| Formula | Space group | Theory | Volume [Å^3/atom] |
|---|---|---|---|
| V2NiSi2 | Immm | HISS | 12.2 |
| GaAl3SbAs3 | P3m1 | DFT (r2SCAN) | 24.4 |